tetragonal Fe₅Hf₄Zr (space group P4/mmm, no. 123) was studied in GGA-PBEsol, where its density of states within about 0.2 eV of the Fermi level equals 0.500 states/eV per atom, its shear modulus (Hill average) equals 82.51 GPa, its Young's modulus (Hill average) equals 215.5 GPa, its elastic constant C11 equals 347.4 GPa, its elastic constant C12 equals 103.3 GPa and its elastic constant C13 equals 105.1 GPa. Within AM05, rhombohedral NbRu₃Si₂V (space group R3m, no. 160) (biaxially strained by +3% in the (0001) plane) is found to have a density of states within about 0.2 eV of the Fermi level of 0.110 states/eV per atom. Within LDA, Ni7Zn3 (space group C2/m) is found to have a density of states within about 0.2 eV of the Fermi level of 1.042 states/eV per atom, a spin polarisation near the Fermi level of -27.82 % and a largest spin moment on one atom of 0.263 μB. hexagonal GaNTi₂ (space group P6₃/mmc, no. 194) (uniaxially strained by +1.5% along [0001]) was studied in r²SCAN+D3(BJ), where its density of states within about 0.2 eV of the Fermi level equals 0.391 states/eV per atom, its energy relative to the unstrained cell equals 2.280 meV/atom and its uniaxial stress, positive in tension equals 3.885 GPa.